Simulation summary

| Formula | Symmetry | Case | Method | Remark | Result |
|---|---|---|---|---|---|
| Fe on Hf's site in free-standing monolayer 1T-HfSe2 | - | - | r²SCAN+rVV10 | - | favoured charge state q for E_F in the middle of the gap -1 e |
| Te_Se point defect in 1L Janus WSSe (2H), free-standing | - | - | r²SCAN+rVV10 | - | favoured charge state q for E_F in the middle of the gap 0.00 e |
| free-standing pentagonal PdS2 ML with Co on one Pd site | - | - | rev-vdW-DF2 | - | favoured charge state q for E_F in the middle of the gap 0.00 e |
| lone Al adatom on free-standing phosphorene-like (puckered) monolayer GeS | - | - | r²SCAN+rVV10 | - | favoured charge state q for E_F in the middle of the gap 1 e |
| rutile GeO2 | - | B-for-O substitution, using elemental reference phases for the atomic chemical potentials | r²SCAN with HSE06 band edges | not checked against measurements | favored charge state for the Fermi level at the gap center 3 e |
| Ru substitutional at the Se site of freestanding single-layer 2H-MoSe2 | - | - | DFT-HSE06 | a charge is only barely stable | favoured charge state q for E_F in the middle of the gap 0.00 e; upper end of the range of stable charges 1 e; minimum stable defect charge q_min -1 e |
| ordered Hf0.5Zr0.5O2 | P21, No. 4 | As at an interstitial site, chemically ordered alloy, elemental reservoirs (Δμ_i = 0 for all species) | rev-vdW-DF2 with HSE06 band edges | a lower state may be missing; not checked against measurements | favored charge state for the Fermi level at the gap center 3 e |
| interstitial Nb inside the layer in free-standing monolayer 2H-MoS2 | - | - | rev-vdW-DF2 | - | favoured charge state q for E_F in the middle of the gap 0.00 e |
| Cs adatom defect in free-standing monolayer WSe2 (2H phase) | - | - | DFT-HSE06 | - | favoured charge state q for E_F in the middle of the gap 1 e; upper end of the range of stable charges 1 e; minimum stable defect charge q_min 0.00 e |